Simulation summary

C2/c Cu6Sn5(110) on R-3m RbSmS2(10-11) / r2SCAN+rVV10 with HSE06 band edges (remark: this method failed a lab check: a barrier's change between two metals on one substrate; 4f levels left out) / φ<sub>Bn</sub>: 0.726 eV / φ<sub>Bp</sub>: 2.36 eV
TiP (P6<sub>3</sub>/mmc, #194) / r²SCAN / ΔH<sub>f</sub>: -1.31 eV/atom [measured: formation enthalpy -1.47 eV/atom (hexagonal, 298 K)]
rhombohedral antimony(0001)/monoclinic niobium diantimonide (20-1) / r2SCAN+rVV10 / work of separation per unit area: 0.566 J/m² / closest atomic contact across the interface: 2.99 Å / contact potential difference Φ(Sb) − Φ(NbSb<sub>2</sub>): -0.789 eV
vertical Mo<sub>x</sub>W<sub>1−x</sub>Te<sub>2</sub> (x = 0.5)/In2Se3-oct heterostructure of monolayers / HSE06 with r2SCAN's spin-orbit shift (remark: unreliable, as it has next to no gap) / calculated energy gap of In<sub>2</sub>Se<sub>3</sub>-oct: 1.50 eV / calculated energy gap of Mo<sub>0.5</sub>W<sub>0.5</sub>Te<sub>2</sub>: 1.29 eV
triclinic CaGe<sub>2</sub>O<sub>5</sub>(010)/cubic silicon(100) stack / r2SCAN+rVV10 with HSE06 band edges / ΔE<sub>v</sub> (CaGe<sub>2</sub>O<sub>5</sub> relative to Si): -3.91 eV / ΔE<sub>c</sub> (CaGe<sub>2</sub>O<sub>5</sub> relative to Si): -0.358 eV
cubic rhodium(100)/trigonal Ho<sub>2</sub>O<sub>2</sub>Se(01-11) / r2SCAN+rVV10 (remark: this method failed a lab check: work of separation) / work of separation per unit area: 1.83 J/m²
cubic lutetium oxide (110)/orthorhombic Sr<sub>2</sub>SnS<sub>4</sub>(010) stack, fit 2 / r2SCAN+rVV10 with HSE06 band edges / ΔE<sub>v</sub> (Lu<sub>2</sub>O<sub>3</sub> relative to Sr<sub>2</sub>SnS<sub>4</sub>): -0.469 eV / ΔE<sub>c</sub> (Lu<sub>2</sub>O<sub>3</sub> relative to Sr<sub>2</sub>SnS<sub>4</sub>): 1.66 eV
Sc<sub>7</sub>Si<sub>2</sub>Te<sub>2</sub> (Imm2, #44) / r²SCAN / theoretical density: 4.26 g/cm^3 / E<sub>compound</sub> − E<sub>competing</sub> phases: 35 meV per atom / cohesive energy of the solid: 4.69 eV/atom / electronic DOS g(E<sub>F</sub>): 0.62 per eV per atom
cubic TiPtGe(110)/orthorhombic dicalcium germanide (011) stack / r2SCAN+rVV10 with HSE06 band edges / ΔE<sub>v</sub> (TiPtGe relative to Ca<sub>2</sub>Ge): -0.410 eV / ΔE<sub>c</sub> (TiPtGe relative to Ca<sub>2</sub>Ge): 0.400 eV
tetragonal barium peroxide (001) covered by tetragonal CoPt(001) / r2SCAN+rVV10 with HSE06 band edges (remark: this method failed a lab check: a barrier's change between two metals on one substrate) / φ<sub>Bn</sub>: 3.12 eV / φ<sub>Bp</sub>: 0.734 eV
cubic germanium(100) covered by cubic niobium nitride (100) / r2SCAN+rVV10 with HSE06 band edges (remark: this method failed a lab check: a barrier's change between two metals on one substrate) / φ<sub>Bn</sub>: 0.899 eV / φ<sub>Bp</sub>: -0.228 eV
cubic gold(110)/orthorhombic Ba<sub>2</sub>ZnSb<sub>2</sub>(011), fit 4 / r2SCAN+rVV10 / closest atomic contact across the interface: 2.60 Å / interface dipole potential: 1.35 eV